First-principles data

Al2P3Tl (I-4m2) by PBE (remark: doubtful) -> static dielectric constant 14.7
rhombohedral BaTiO3 (R3m), -1.5% uniaxial strain along [0001] by PBE (remark: doubtful) -> static dielectric constant 37.2 [experiment: unstrained BaTiO3 (trigonal, R3m): static permittivity = 500 (173 to 203 K, approximate, below 1e8 Hz)]
LaRbS2 (R-3m), (10-10) in-plane biaxial strain of -2.4% by r2SCAN -> static dielectric constant 11.4
InGaP2 (Pmn21) by r2SCAN -> static dielectric constant 12.2